First-principles data

crystal; space group; method; remark; enthalpy of formation [eV/atom]
orthorhombic InAg₂SbSe₄; #39; DFT (PBEsol); -; -0.19
orthorhombic Fe₂Ni₃Co₅; #38; DFT (PBEsol); -; 0.01
monoclinic ordered Ba₁.₅Sr₀.₅ZnO₃; #5; r2SCAN meta-GGA; -; -2.39
Ti4NiAg; P4/mmm; r2SCAN+rVV10; -; -0.18
monoclinic ReZr₂Te₆; #12; rev-vdW-DF2; -; -0.49
cubic AlNi₄U; #216; HSE06 hybrid DFT; -; -0.26
tetragonal NiRe₅; #123; r2SCAN meta-GGA; doubtful: it includes the strain energy of another functional's geometry; 0.12
Cr2Co3Sn2; R3m; DFT (PBEsol); -; 0.08
orthorhombic NiPd₅Al₆; #71; PET-OMat-S (machine-learned potential); -; -0.82
orthorhombic HgSn₂PbSe₄; #65; r2SCAN meta-GGA; -; -0.39
orthorhombic PtCr₂B₂; #71; vdW-DF-cx; "not the ground state; doubtful: it includes the strain energy of another functional's geometry"; -0.24
tetragonal MoTl₂Br₅I; #107; AM05; doubtful: it includes the strain energy of another functional's geometry; -0.64
Al5N2As2Sb; R3m; r2SCAN meta-GGA; -; -0.42
hexagonal AlScMg₄O₇; #194; DFT-LDA; doubtful: it includes the strain energy of another functional's geometry; -3.08
orthorhombic Bi₂ZnO₆; #58; DFT (PBEsol); -; -0.98
orthorhombic AlZnHf₂; #38; DFT (PBEsol); -; -0.30
tetragonal MnCdO₃; #140; optPBE-vdW; not the ground state; -1.55
cubic W₃Ni; #225; PET-OMat-S (machine-learned potential); -; 0.26
monoclinic C₁₀F₈N₂; #14; r2SCAN+rVV10+SOC; -; -0.67
HfZrGeO6; I4mm; DFT (PBEsol); -; -2.69
orthorhombic ordered SnS₀.₅Se₁.₅; #25; r2SCAN+rVV10; -; -0.20
cubic PdRb₂H₆; #225; PET-OMat-S+D3(BJ) (machine-learned potential); -; -0.26
NaBaVF6; P312; HSE06 hybrid DFT; -; -3.55
Au3VS3Te; R3m; OFR2; -; -0.29